DFT results

- La3AlTl3Sn2 (space group Cm): SevenNet-0 (machine-learned potential) formation enthalpy -0.5 eV atom⁻¹
- Ti₃CuAg₂S₈ (space group R3̄m): DFT (PBEsol) formation enthalpy -0.9 eV atom⁻¹
- Ru₂IrCo₂ (space group R3m): DFT (PBEsol) formation enthalpy 0.1 eV atom⁻¹
- MoReS3Te (space group Pmn21), sheet, 1 layer: HSE06+D3(BJ) (remark: doubtful: it includes the strain energy of another functional's geometry) formation enthalpy -0.4 eV atom⁻¹
- SrCaZn2O4 (space group Pmn21): DFT (PBEsol) formation enthalpy -2.2 eV atom⁻¹
- Co₈Pt₃ (space group C2/m): PET-OMat-S (machine-learned potential) formation enthalpy -0.1 eV atom⁻¹
- Mn₂ZnGa (space group Fm3̄m): DFT (r2SCAN) formation enthalpy -0.2 eV atom⁻¹
- PtZnIn (space group F-43m): TM (remark: doubtful: it includes the strain energy of another functional's geometry) formation enthalpy -0.3 eV atom⁻¹
- Ca2Pd3Sb (space group P63/mmc): DFT (r2SCAN) formation enthalpy -0.8 eV atom⁻¹
- Sc₃PtGa₅ (space group P6̄2m): DFT (PBEsol) formation enthalpy -0.8 eV atom⁻¹
- ZrNbCN (space group P3m1): PET-OMAD-S (machine-learned potential) formation enthalpy -1.0 eV atom⁻¹
- Sc₆RuP₂ (space group P6̄2m): r²SCAN+rVV10+SOC formation enthalpy -0.9 eV atom⁻¹
- NaCu₄SeS₃ (space group P3m1): PET-OMat-S (machine-learned potential) formation enthalpy -0.4 eV atom⁻¹
- RuIr₃Co (space group C2/m): hybrid DFT (HSE06) (remark: doubtful: it includes the strain energy of another functional's geometry) formation enthalpy 0.0 eV atom⁻¹
- LiAuC₂ (space group P6̄m2): r²SCAN+rVV10+SOC (remark: doubtful: it includes the strain energy of another functional's geometry) formation enthalpy 0.2 eV atom⁻¹
- CdHgSeTe (space group Pmc21): OFR2 formation enthalpy -0.4 eV atom⁻¹